Computed values

HSE06 run on Cs2Gd6N2Te7 (space group C2/m) finished: calculated direct gap E_g^dir = 1.47 eV
r²SCAN+rVV10 run on AgCdGaTe3 (space group Cm), neutral Ag vacancy finished: net moment change per monovacancy (ΔM_vac) = 0.00 Bohr magnetons
r²SCAN+rVV10 run on sulvanite Cu3NbTe4 (space group P-43m), (110) surface plane finished: surface energy = 0.72 J/m^2
RPBE run on NiAs-type PtSn, (21-30) surface plane finished: surface energy = 0.79 J/m^2
a photodiode's simulation (drift-diffusion, with HSE06's gap and AMSET on r²SCAN's bands) run on ordered Cd0.75Zn0.25Se (space group P-43m), wavelength: 450, thickness: 1000, diameter: 30, bias: 2, gap: HSE06, bands: semilocal finished: photodiode 3 dB bandwidth = 26.90 GHz, quantum efficiency at a wavelength of 450 nm = 100 %, bandwidth-efficiency product = 26.90 GHz, saturation current density J_sat = 2232.3 A/cm²
r²SCAN run on MnFe4Ga (space group P-1), (10-2) surface plane finished: surface energy = 2.05 J/m^2
HSE06 run on Mg2Ta2O7 (space group P21/c) finished: calculated direct gap E_g^dir = 6.04 eV
r²SCAN run on hexagonal WC, (10-10) surface plane finished: surface energy = 3.97 J/m^2 [lab value: WC (P-6m2): mean surface energy 2.8 J/m²]
a learned potential, on slabs that it relaxed and DFT didn't run on TbAlGe2O7 (space group P21/c), face: (0 1 1) finished: average surface energy of the equilibrium crystal shape from slabs relaxed with a machine-learned potential rather than DFT = 1.41 J/m^2, area fraction of the dominant facet family in the Wulff shape (MLIP-relaxed slabs, no DFT relaxation) = 15 %, equilibrium morphology flatness from MLFF-optimised slabs without DFT re-optimisation = 1.08, Wulff shape elongation (MLIP-relaxed slabs, no DFT relaxation) = 1.265, sphericity of the equilibrium crystal shape from slabs relaxed with a machine-learning potential rather than DFT = 0.92, proportion of the equilibrium habit covered by {011} faces, based on MLP-relaxed slabs without DFT re-relaxation = 0.00 %
r²SCAN+rVV10 run on CoCr3Te8 (space group C2/m) finished: ΔE_f = -0.29 eV/atom
r²SCAN run on LaHf4N6 (space group C2/m) finished: shear modulus = 82 GPa, Young's modulus = 215 GPa
B3LYP run on Si7C (space group P-43m) finished: V/N = 17.7 Å3/atom